cubic Ga4AsBi3 (space group P-43m) was studied in r²SCAN, where its lowest optical phonon at the zone centre (negative if imaginary) equals 40.54 cm⁻¹.

Within rVV10, triclinic AsPO2F6 (space group P-1) (under 4 GPa) is found to have a lowest optical phonon at the zone centre (negative if imaginary) of 56.66 cm⁻¹.

Within r²SCAN, Cs2TiF6 (space group P-3m1) is found to have a lowest optical phonon at the zone centre (negative if imaginary) of 56.93 cm⁻¹, a mean electronic relative permittivity of 2.359, a long-wavelength refractive index (mean over directions) of 1.536 and a birefringence (extraordinary less ordinary index) of -0.029.

Na3LuBr6 (space group R3) was studied in GGA-PBEsol, where its lowest optical phonon at the zone centre (negative if imaginary) equals 45.62 cm⁻¹, its mean electronic relative permittivity equals 3.134, its long-wavelength refractive index (mean over directions) equals 1.770 and its birefringence (extraordinary less ordinary index) equals 0.008.

Within r²SCAN, tetragonal B4CO4 (space group I-4) (under 2.5 GPa) is found to have a lowest optical phonon at the zone centre (negative if imaginary) of 492.1 cm⁻¹, a mean lattice thermal conductivity at 300 K of 145.5 W/(m K), a lattice thermal conductivity across the c axis at 300 K of 147.6 W/(m K), a lattice thermal conductivity along the c axis at 300 K of 141.2 W/(m K) and a mean lattice thermal conductivity at 300 K with a single isotope of each element of 154.4 W/(m K).

tetragonal PbSr4S5 (space group I4/mmm) was studied in r²SCAN, where its lowest optical phonon at the zone centre (negative if imaginary) equals 10.97 cm⁻¹.

Within GGA-PBEsol, monoclinic InRb2SbTe4 (space group P2/m) (same cell size and shape as Rb2YSbTe4) is found to have a lowest optical phonon at the zone centre (negative if imaginary) of 34.54 cm⁻¹.

tetragonal Al6PdCa (space group P4/mmm) (-0.8% (001) biaxial strain) was studied in HISS, where its lowest optical phonon at the zone centre (negative if imaginary) equals 111.9 cm⁻¹.

tetragonal PtTaZr (space group P4/nmm) was studied in GGA-PBEsol, where its lowest optical phonon at the zone centre (negative if imaginary) equals 57.32 cm⁻¹.

hexagonal LuCaNaH6 (space group P-6) (-0.5% (0001) biaxial strain) was studied in r²SCAN, where its lowest optical phonon at the zone centre (negative if imaginary) equals 46.33 cm⁻¹, its mean electronic relative permittivity equals 4.211, its long-wavelength refractive index (mean over directions) equals 2.052 and its birefringence (extraordinary less ordinary index) equals 0.036.

BiCuO4 (space group Cmmm) was studied in HSE, where its lowest optical phonon at the zone centre (negative if imaginary) equals -412.3 cm⁻¹.

Within PET-MAD-S 1.6 (machine-learned potential), tetragonal AuMoHf2 (space group P4/mmm) is found to have a lowest optical phonon at the zone centre (negative if imaginary) of 83.84 cm⁻¹.

rhombohedral Zn4MgS2Se3 (space group R3m) was studied in MACE-MPA-0 (machine-learned potential), where its lowest optical phonon at the zone centre (negative if imaginary) equals 36.16 cm⁻¹.

orthorhombic Zn2MgS2Te (space group Imm2) (uniaxial [100] strain of -1.6%) was studied in GGA-PBEsol, where its lowest optical phonon at the zone centre (negative if imaginary) equals 53.17 cm⁻¹, its mean lattice thermal conductivity at 300 K equals 8.148 W/(m K) and its mean lattice thermal conductivity at 300 K with a single isotope of each element equals 8.457 W/(m K).

monoclinic In2Ag2SeS3 (space group C2) was studied in r²SCAN, where its lowest optical phonon at the zone centre (negative if imaginary) equals 26.20 cm⁻¹.

Within r²SCAN, tetragonal ordered Cd0.2Hg0.8S (space group I-4) is found to have a lowest optical phonon at the zone centre (negative if imaginary) of 24.27 cm⁻¹, a mean lattice thermal conductivity at 300 K of 0.639 W/(m K), a lattice thermal conductivity across the c axis at 300 K of 0.678 W/(m K), a lattice thermal conductivity along the c axis at 300 K of 0.560 W/(m K) and a mean lattice thermal conductivity at 300 K with a single isotope of each element of 0.640 W/(m K).